At the transition-state theory on rev-vdW-DF2//r2SCAN+rVV10 (no better than guessing on published processes) level, the initial uptake of tetrakis(dimethylamido)hafnium after the inhibitor chlorotrimethylsilane (100 Pa; a layer with a one-molecule gap in each cell wherever it stays) on bare tungsten(110) versus amorphous HfO2, OH coverage 6.7 nm⁻² (precursor partial pressure 10 Pa) (remark: this method missed its lab check on sticking probabilities; first steps on ideal surfaces, not a film's selectivity; one patch of a glass that a learned potential made; this approach missed its lab check on selectivity; uptake on HfO2 is rough; uptake on W(110) may be too high) shows a log10 of the ratio of the uptake rate on W(110) to that on HfO2 at 150 °C of 0.0 and a log10 of the ratio of the uptake rate on W(110) to that on HfO2 at 250 °C of 0.0.